Computed values

formula & system & method & remark & log10(k_f/s⁻¹) at 200 °C & log10(k_f/s⁻¹) at 300 °C & log10(k_f/s⁻¹) at 400 °C & common logarithm of the rate constant of the back reaction in s⁻¹ per site, at 300 °C and unit coverages \\
\hline
the reaction Ru(Me-amd)(CO)* → Ru(CO)* + Me-amd* on Ru(0001) precovered with 9.8 O per nm² & 1.02 nm² cell, Me-amd: N,N'-dimethylacetamidinate & harmonic transition-state theory on rev-vdW-DF2 & this method missed its lab check on clean surfaces' barriers; DFT didn't follow the whole path & -1.2 & 0.8 & 2.3 & 3.5 \\
surface reaction MoO₂I_ads → MoOI_ads + O_ads on single-crystal Mo(321) & - & harmonic transition-state theory on r2SCAN+rVV10//rev-vdW-DF2 & the same calculation in rev-vdW-DF2 missed its lab check on barriers & 11.6 & 11.9 & 12.0 & 3.9 \\